First-principles data

α-Al2O3 (space group R-3c), Mn on Al's site, charge +1, spin 3/2, about C3 symmetry, nucleus: Al with 6 O at 1.84 to 1.99 Å, 2.82 Å from the atom with the most spin, mean of 3 alike
functional: r2SCAN on HSE06 geometries
quadrupole coupling constant CQ(²⁷Al): -1.97 MHz
spin-up minus spin-down electron count in the atom's Voronoi cell: 0.003 electrons